Formula, Symmetry, System, Method, Surface energy σ [J/m²]
yttrium titanium oxysulfide, I4/mmm, "(101) surface plane, film 3.7 angstroms in thickness", PET-OMAD-S (machine-learned potential), 0.76